When Os1 Re2 U2 [Cmcm] is calculated with r²SCAN, the formation energy is 0.05 eV per atom.